spinel cadmium aluminate
functional: LAK
remark: doubtful
directionally averaged hole effective mass (harmonic mean): 0.812 m_e

W3S5Te, 2D slab
functional: GFN1-xTB (tight binding)
directionally averaged hole effective mass (harmonic mean): 0.900 m_e

Cu2InAlSe4 (P-3m1)
functional: r2SCAN+D3(BJ)
directionally averaged hole effective mass (harmonic mean): 0.607 m_e

PbSnO3 (Pm-3m), on the lattice of PbTiO3
functional: revTPSS
directionally averaged hole effective mass (harmonic mean): 0.594 m_e

GaAl5As6 (Pmm2), +3% biaxial strain in the (001) plane, other dimensions held
functional: DFT-PBE
directionally averaged hole effective mass (harmonic mean): 0.156 m_e
strain energy: 18.53 meV per atom
direction-averaged in-plane stress σ_ip (positive for tension): 3.974 GPa

Pb3Si3N8 (R3), on the lattice of Ge3Si3N8
functional: vdW-DF-cx
directionally averaged hole effective mass (harmonic mean): 1.154 m_e

NbVO5 (Pmn21)
functional: DFT-PBE
directionally averaged hole effective mass (harmonic mean): 2.408 m_e

CdZnTe2 (P-4m2), +2.4% biaxial strain in the (110) plane, other dimensions held
functional: PBE+D3(BJ)
directionally averaged hole effective mass (harmonic mean): 0.145 m_e
strain energy: 9.939 meV per atom
direction-averaged in-plane stress σ_ip (positive for tension): 2.050 GPa

columbite titanium dioxide, +1% uniaxial strain along [001]
functional: MS2
directionally averaged hole effective mass (harmonic mean): 1.427 m_e
experiment: unstrained TiO2 (anatase, I41/amd): hole mass 0.8 m_e (298 K)

TaNbO5 (Pmc21), -1.5% uniaxial strain along [100]
functional: DFT-PBEsol
directionally averaged hole effective mass (harmonic mean): 1.696 m_e
strain energy: 3.095 meV per atom
σ (uniaxial, tension positive): -4.900 GPa

Cd2Hg2S3Se (P3m1)
functional: DFT-r2SCAN
directionally averaged hole effective mass (harmonic mean): 0.149 m_e

anti-Ruddlesden-Popper Sr4P2O (I4/mmm)
functional: revPBE+D3(BJ)
directionally averaged hole effective mass (harmonic mean): 0.653 m_e

rock-salt cesium bromide (Fm-3m)
functional: PW91
remark: doubtful
directionally averaged hole effective mass (harmonic mean): 1.454 m_e

LiAuO (I4/mmm)
functional: r2SCAN+D3(BJ)-ATM
directionally averaged hole effective mass (harmonic mean): 1.733 m_e
Voigt–Reuss–Hill shear modulus: 26.47 GPa
Young's modulus E in the Hill approximation: 71.67 GPa
C11: 137.6 GPa
C12: 89.77 GPa

BaTiO2S (P4/mmm)
functional: DFT-PBE
directionally averaged hole effective mass (harmonic mean): 0.584 m_e

SrSi6N8 (Imm2), -1.5% uniaxial strain along [001]
functional: DFT-r2SCAN
directionally averaged hole effective mass (harmonic mean): 1.579 m_e
strain energy: 3.156 meV per atom
σ (uniaxial, tension positive): -5.454 GPa